Computed values

DFT-r2SCAN gives rhombohedral AsGa4Sb3 [R3m, #160] (remark: without LO-TO splitting) a highest phonon wavenumber at q = 0 (without LO–TO splitting) of 251 cm^-1.
DFT-PBEsol gives hexagonal P4Ta2VW [P-6m2, #187] (remark: without LO-TO splitting) a highest phonon wavenumber at q = 0 (without LO–TO splitting) of 437 cm^-1.
DFT-r2SCAN predicts that SrMgZnAl [F-43m] (at 1.5 GPa) (remark: without LO-TO splitting) has a highest phonon wavenumber at q = 0 (without LO–TO splitting) of 230 cm^-1.
DFT-PBEsol predicts that rhombohedral MgSrTe2 [R-3m, #166] (remark: without LO-TO splitting) has a highest phonon wavenumber at q = 0 (without LO–TO splitting) of 219 cm^-1.